Computed values

Q: What does LDA give for NbMnCoAl intermetallic (F-43m) (biaxially strained by -0.5% in the (001) plane)?
A: The min. optical phonon freq. at Γ (imag. as negative) is 226.8 1/cm.

Q: What does PBE0@PBE give for a 2D sheet of ordered Hf<sub>0.5</sub>Zr<sub>0.5</sub>S<sub>2</sub> (ε<sub>biax</sub> = -1.5% in plane)?
A: The computed min. direct gap is 2.710 eV.

Task: estimate the r²SCAN result for SiC (silicon carbide) (Pmma).
Answer: DOS near E<sub>F</sub> (about ±0.2 eV) 0.124 states/eV per atom

Task: estimate the PBE result for Ga<sub>5</sub>N<sub>4</sub>As (I-4m2).
Answer: mean atomic volume 13.7 A^3/atom